formula & system & functional & result \\
\hline
HfO$_2$ + 3.12 at.% Ca (cation basis), orthorhombic Pbca, antipolar, with 1.56% of O sites empty to balance the dopant charge & clamped to the polar phase's (111) plane at -1% biaxial strain, in its own lowest orientation, one quasi-random Hf31CaO63 cell & r2SCAN+rVV10 & effective coordination number of Ca 5.9; mean bond length around Ca 2.289 angstrom; effective coordination number of Hf 6.7; mean bond length around Hf 2.125 angstrom; effective coordination number of O 3.4; mean bond length around O 2.126 angstrom \\
ZrO$_2$ + 3.12 at.% Ca (cation basis), orthorhombic Pbca, antipolar, with 1.56% of O sites empty to balance the dopant charge & clamped to the polar phase's (111) plane at +3% biaxial strain, in its own lowest orientation, one quasi-random Zr31CaO63 cell & r2SCAN+rVV10 & effective coordination number of Ca 6.2; mean bond length around Ca 2.361 angstrom; effective coordination number of Zr 6.6; mean bond length around Zr 2.162 angstrom; effective coordination number of O 3.4; mean bond length around O 2.164 angstrom \\
calcium-doped Hf$_{0.5}$Zr$_{0.5}$O$_2$ in the polar Pca2_1 phase, Ca on 3.12% of cation sites with compensating V_O on 1.56% of O sites & (111) film at 0% biaxial strain, one quasi-random Zr16Hf15CaO63 cell & r2SCAN+rVV10 & effective coordination number of Ca 6.0; mean bond length around Ca 2.299 angstrom; effective coordination number of Hf 6.7; mean bond length around Hf 2.129 angstrom; effective coordination number of Zr 6.6; mean bond length around Zr 2.143 angstrom \\